Computed values

| compound | space group | case | method | remark | result | observed |
|---|---|---|---|---|---|---|
| TaAsO | P2_1/c | (0 1 0) surface, 8.4 Å film | DFT (PBEsol) | - | density of states within about 0.2 eV of the Fermi level 0.348 states/eV per atom | - |
| C40 TaSi2 | P6222 | (0001) surface, 13.2 Å film | DFT (PBEsol) | - | density of states within about 0.2 eV of the Fermi level 0.655 states/eV per atom | - |
| fcc Au | - | (1 1 1) surface, 9.4 Å film | r2SCAN meta-GGA | - | density of states within about 0.2 eV of the Fermi level 0.284 states/eV per atom | - |
| NiCoB | Ima2 | (0 1 0) surface, 7.4 Å film | DFT (PBEsol) | - | density of states within about 0.2 eV of the Fermi level 0.977 states/eV per atom; spin polarisation near the Fermi level -25.39 %; largest spin moment on one atom 1.304 μB | - |
| SbVSe4 | P2/m | - | PBE+D3(BJ) | doubtful: the cell's symmetry or starting geometry may have kept it from a lower structure | density of states within about 0.2 eV of the Fermi level 0.590 states/eV per atom; spin polarisation near the Fermi level 43.77 %; largest spin moment on one atom 0.786 μB | - |
| LaMg3 | Fm-3m | (1 1 0) surface, 7.9 Å film | r2SCAN meta-GGA | - | density of states within about 0.2 eV of the Fermi level 0.722 states/eV per atom | - |
| Al8TiTa | P2/m | (1 1 0) surface, 5.1 Å film | r2SCAN meta-GGA | doubtful | density of states within about 0.2 eV of the Fermi level 0.611 states/eV per atom | - |
| NbWSe4 | Cm | sheet, 2 layers | PBE+D3(BJ) | - | density of states within about 0.2 eV of the Fermi level 0.545 states/eV per atom | - |
| Ni3Ru | Pmmn | (1 0 0) surface, 6.2 Å film | DFT (PBEsol) | - | density of states within about 0.2 eV of the Fermi level 1.825 states/eV per atom | - |
| fcc Fe | Fm-3m | - | DFT (PBEsol) | not the ground state | density of states within about 0.2 eV of the Fermi level 1.581 states/eV per atom; mean Fermi velocity 3.664 10⁵ m/s; spin polarisation near the Fermi level 9.89 %; largest spin moment on one atom 0.989 μB | ordered moment = 0.7 μB (γ, for Fe, neutron diffraction) |
| Sn2Mn | I4/mcm | - | DFT (PBEsol) | - | density of states within about 0.2 eV of the Fermi level 0.532 states/eV per atom; spin polarisation near the Fermi level -32.88 %; largest spin moment on one atom 2.148 μB | ordered moment = 2.3 μB (tetragonal, for Mn, neutron diffraction) |
| FeB4 | Pnnm | (0 1 0) surface, 7.9 Å film | r2SCAN meta-GGA | - | density of states within about 0.2 eV of the Fermi level 0.295 states/eV per atom; spin polarisation near the Fermi level -33.03 %; largest spin moment on one atom 1.106 μB | - |
| B20 AlPt | - | (0 0 1) surface, 7.4 Å film | DFT-LDA | - | density of states within about 0.2 eV of the Fermi level 0.325 states/eV per atom | - |
| FeGe2 | I4/mcm | (101) surface, 7.5 Å film | DFT (PBE) | not the ground state | density of states within about 0.2 eV of the Fermi level 0.577 states/eV per atom; spin polarisation near the Fermi level -31.64 %; largest spin moment on one atom 1.685 μB | - |
| NiCoSi2 | Pmn2_1 | (0 1 0) surface, 15.5 Å film | RPBE | - | density of states within about 0.2 eV of the Fermi level 0.556 states/eV per atom | - |
| Pt2GeSi | P21/m | (010) surface, 3.7 Å film | DFT (PBE) | - | density of states within about 0.2 eV of the Fermi level 0.615 states/eV per atom | - |